Q: What does optB88-vdW//rev-vdW-DF2 give for SiCl3I* on Si-terminated C54-TiSi2(111) (remark: the same calculation in rev-vdW-DF2 missed its lab check on binding energies)?
A: The free energy of adsorption with harmonic vibrational contributions at 200 °C and 10 Pa is 0.70 eV, the free energy of adsorption with harmonic vibrational contributions at 300 °C and 10 Pa is 0.96 eV and the free energy of adsorption with harmonic vibrational contributions at 400 °C and 10 Pa is 1.21 eV.